DFT results

## O4 Ta1 Ti1 (I41md)
r2SCAN+DMFT at 600 K results
share of one kind of magnetic ion in the states at the poorer edge of the gap by DMFT: 40 %

## Mg3NiO4 (R-3m), start: r²SCAN+U
G0W0 from r2SCAN+U results
band gap by G0W0 from r2SCAN+U: 5.96 eV
least direct gap within one spin by G0W0 from r2SCAN+U: 6.10 eV
splitting of the conduction edge between the spins by G0W0 from r2SCAN+U: 0.16 eV
splitting of the valence edge between the spins by G0W0 from r2SCAN+U: 0.07 eV

## Ca1 Ni3 Zn2 (P6/mmm), (30-31)-oriented surface, without spin polarization
r²SCAN results
work function: 3.76 eV

## O2 Rb2 Sn1 (P212121)
r²SCAN results
density: 4.37 g/cm³
energy above competing phases: -14 meV/atom
cohesive energy: 3.60 eV/atom